| Crystal | Symmetry | Method | Electrons per atom (filled shells, Y 4d) | Band centre from the valence band top (filled shells, Y 4d) [eV] | Electrons per atom (filled shells, Pd 4d) | Band centre from the valence band top (filled shells, Pd 4d) [eV] | Electrons per atom (filled shells, O 2p) | Band centre from the valence band top (filled shells, O 2p) [eV] |
|---|---|---|---|---|---|---|---|---|
| Y2Pd2O5 | P42/m | r2SCAN meta-GGA | 1.2 | -3.77 | 8.6 | -2.41 | 4.9 | -3.61 |